Calculated properties

We ran Stillinger-Weber (force field) on CdTe<sub>2</sub>Zn in P-4m2 and found that its V/N is 31.1 Å³ per atom. When the (11-20) surface plane of As<sub>3</sub>Cd<sub>4</sub>Cs in R-3m (11.2 Å film) is calculated with DFT (LDA) (remark: doubtful: it includes the strain energy of another functional's geometry), the surface energy is 0.46 J m-2. We ran DFT-PBEsol on a substitutional Fe impurity at the Ti site (Fe<sub>Ti</sub>) in BaSrTi<sub>2</sub>O<sub>6</sub> (BST50) in Pm (1 in 8) and found that its unit-cell edge length a is 3.912 Å, its lattice constant b is 7.823 Å, its c is 3.922 Å, its average bond length at the dopant site (6 nearest neighbors) is 1.905 Å and its relative change in volume per atom is -1.699 %. When the (110) surface plane of S<sub>4</sub>SnTi in Imma (7.5 Å film) is calculated with DFT-HSE06, the calculated minimum direct energy gap is 1.400 eV.